Calculated properties

Q: What does DFT (LDA) give for In5P3Sb2 [R3m, rhombohedral]?
A: The theoretical gap between filled and empty levels is 0.024 eV.